Computed values

Within DFT-r2SCAN, VRu15B24 (P3m1) is found to have a shear modulus μ of 196 GPa and a Young's modulus E of 485 GPa.
monoclinic Ga₂TeSe₂ (Cc) was studied in r2SCAN+rVV10, where its shear modulus μ equals 24 GPa and its Young's modulus E equals 59 GPa.